r2SCAN on HSE06 geometries predicts that a Tc-for-Al substitution in 2H-aluminum nitride (charge -2, spin 2, about Cs symmetry, nucleus: N with 4 Al at 1.87 to 1.91 Å, 3.4 Å from the atom with the most spin, mean of 2 alike) has a ¹⁴N NQCC of -0.07 MHz and a net unpaired spin inside the atomic Voronoi polyhedron of 0.034 electrons.
r2SCAN on HSE06 geometries gives a C-for-B substitution next to a H interstitial defect in h-boron nitride (P63/mmc) (at the measured lattice, charge +1, spin 1/2, about C3v symmetry, nucleus: N with 3 B at 1.47 Å, 1.79 Å from the atom with the most spin) (remark: this charge is never the stable one) a ¹⁴N NQCC of 0.92 MHz and a net unpaired spin inside the atomic Voronoi polyhedron of 0.113 electrons.
PBEsol on HSE06 geometries predicts that Cd on Ga's site next to Cd on Ga's site in wurtzite GaN (P63mc) (charge -1, spin 1/2, about Cs symmetry, nucleus: N with 3 Ga at 1.90 to 1.92 Å and 1 Cd at 2.17 Å, 3.32 Å from the atom with the most spin) (remark: the sign means little, as η is near 1) has a ¹⁴N NQCC of 0.26 MHz.